Computed values

crystal & system & functional & remark & average distance from Ti to its bonded neighbors [Å] & shortest Ti–ligand distance [Å] & effective coordination number (ECoN) of Ti & maximum titanium offset with respect to its site in the ideal structure [Å] & average distance from Ta to its bonded neighbors [Å] & shortest Ta–ligand distance [Å] \\
\hline
anatase TiO2 with 4 Ta for Ti and 1 Ti vacancy in 16 formula units & lowest arrangement found, stress-free, space group P-4m2 & r2SCAN+rVV10 & not checked against measurements & 1.954 & 1.884 & 5.9 & 0.09 & 1.946 & 1.867 \\